Simulation summary

Q: What does DFT-PBEsol give for tetragonal (P42/nmc) HfO2 with Nd on 12.5% of the cation sites and compensating vacancies on 3.12% of the O sites (stress-free, one quasi-random Hf28Nd4O62 cell) (remark: the same calculation in r2SCAN+rVV10 missed its lab check; the polar phase is strongly distorted; the tetragonal cell is distorted, and is tetragonal only on average)?
A: The relative energy with respect to the ferroelectric Pca2_1 phase is -10.9 meV per formula unit.

Q: What does DFT (LDA) give for antipolar orthorhombic Pbca HfO2 with a manganese cation fraction of 3.12% and a compensating oxygen-vacancy concentration of 1.56% of O sites (relaxed lattice parameters and positions (zero stress), one Hf31MnO63 SQS, no configurational averaging) (remark: not checked against measurements)?
A: The relative energy with respect to the ferroelectric Pca2_1 phase is -15.0 meV per formula unit.

Task: estimate the r2SCAN+rVV10 result for the nonpolar orthorhombic Pbcn polymorph of HfO2 in which Nb occupies 6.25% of the metal positions and N occupies 3.12% of the anion positions (relaxed lattice parameters and positions (zero stress), one Hf30Nb2O62N2 SQS, no configurational averaging) (remark: not checked against measurements).
Answer: relative energy with respect to the ferroelectric Pca2_1 phase 53.4 meV per formula unit

Task: estimate the DFT (r2SCAN) result for tetragonal P42/nmc Hf0.5Zr0.5O2 co-doped with Nb on 12.5% of cation sites and N on 6.25% of anion sites (relaxed lattice parameters and positions (zero stress), one Hf14Zr14Nb4O60N4 SQS, no configurational averaging) (remark: the same calculation in r2SCAN+rVV10 missed its lab check).
Answer: relative energy with respect to the ferroelectric Pca2_1 phase 40.8 meV per formula unit